Dion–Jacobson layered perovskite CsLaNb2O7, p-type carriers | HSE06 + SOC | Seebeck coefficient at 300 K (doping 1e+18 per cm³) 685 μV/K | Seebeck coefficient at 300 K (doping 1e+19 per cm³) 487 μV/K | Seebeck coefficient at 300 K (doping 1e+20 per cm³) 290 μV/K | Seebeck coefficient at 300 K (doping 1e+21 per cm³) 108 μV/K
monoclinic B3 Ni4 (space group C2/c, no. 15) | DFT-r2SCAN | mean on site force constant (Ni) 192 N/m | mean on site force constant (B) 186 N/m
orthorhombic Cu1 Se1 Sr1 Te2 Y1 (space group Cmcm, no. 63), conduction electrons | r²SCAN + SOC (remark: The undoped crystal's own electrons and holes change the coefficient by 10 μV/K or more up to 10¹⁸ per cm³ at 900 K, and the second set's often at heavier doping and lower temperature too. Those values hang on the gap, and on giving electrons and holes the same relaxation time. r2SCAN usually makes a gap too narrow. HSE06 gives these bands a gap of 1.10 eV) | Seebeck coefficient at 900 K (doping 1e+18 per cm³) -391 μV/K | Seebeck coefficient at 900 K (doping 1e+19 per cm³) -364 μV/K | Seebeck coefficient at 900 K (doping 1e+20 per cm³) -182 μV/K
AlMo4S8 (space group F-43m) | DFT-r2SCAN (remark: without LO-TO splitting) | highest zone-center phonon frequency 469 cm-1